Simulation summary

[HLE17] HgPbSSe [P2/m]: conduction-band effective mass = 0.36 m₀
[r2SCAN meta-GGA] SrAu2SnSe4 [I222]: conduction-band effective mass = 0.41 m₀